Calculated properties

Q: What does transition-state theory on rev-vdW-DF2//r2SCAN+rVV10 give for the reaction MoO2Cl2 → MoO2Cl* + Cl* at a full inhibitor layer of (dimethylamino)trimethylsilane (bound by SiMe3(NMe2) + F* → C2H6N* + SiC3H9F; 2.5 per nm²) on a-HfO2 with 6.7 F/nm² (in-plane cell area 1.19 nm², pressure of the gas 10 Pa) (remark: not checked against measurements; from a constrained structure, not a true saddle; one patch of a glass that a learned potential made; the slab has a lower form; with estimated vibrations)?
A: The log10 of the surface reaction rate constant relative to the adsorbed state, k in s⁻¹, T = 400 °C is 8.9.

Task: estimate the transition-state theory on optB88-vdW//r2SCAN+rVV10 result for the reaction Si(OH)(OtBu)3 → Si(OtBu)3* + OH* (Si(OH)(OtBu)3 = tris(tert-butoxy)(hydroxy)silane) on pristine Cu(111) (in-plane cell area 1.48 nm², pressure of the gas 10 Pa) (remark: r2SCAN+rVV10 missed its lab check on sticking probabilities; with estimated vibrations).
Answer: log10 of the surface reaction rate constant relative to the adsorbed state, k in s⁻¹, T = 250 °C -2.2